crystal  system  method  remark  result
freestanding ZrO2 membrane with (001) faces and 6 cation layers, derived from the tetragonal P42/nmc polymorph  NH3 adsorbed on both surfaces at 2 per 26 Å² each, indexed to lattice parameters 3.6, 3.6 and 5.2 Å  HSE06 on r²SCAN+rVV10 geometries  not checked against measurements; the bare film is only metastable; it may have no barrier to the lower form; only metastable  adsorption energy per NH3 relative to the bare film (negative if favorable) -0.646 eV
freestanding HfO2 membrane with (101) faces and 5 cation layers, derived from the tetragonal P42/nmc polymorph  each surface loses 2 O per 45 Å² cell and gains 2 F per O lost, hkl referred to a 3.6 × 3.6 × 5.2 Å cell  r²SCAN+rVV10  not checked against measurements; the bare film is only metastable; it may have no barrier to the lower form; only metastable  ΔE_rxn per O exchanged for 2 F (clean-slab reference, HF consumed, H2O formed, negative if favored) -2.290 eV; ΔIP vs. bare film (bulk VBM reference, mean of both surfaces) 1.53 eV
slab model of the orthorhombic Pca21 Hf0.5Zr0.5O2 (001) surface (free-standing, 8 cation layers)  spontaneous polarization along c, Hf and Zr on alternating atomic planes, 1 F⁻ per 26 Å² added at the positive surface with an equal number of O exchanged for F at the negative one  HSE06 on r²SCAN+rVV10 geometries  not checked against measurements; rough, as the bare film leaves this phase  reaction energy per pair of surface charges added to the bare film, consuming HF and releasing H2O (negative = favorable) -0.876 eV